At the PET-OMAD-S (machine-learned potential) level, Ta3Mo (P4/mmm, #123) ((001) biaxial strain, ε_∥ = -2.25%, ε_⊥ = 0) shows a strain energy of 23.28 meV per atom and a mean biaxial stress (tension positive) of -10.30 GPa.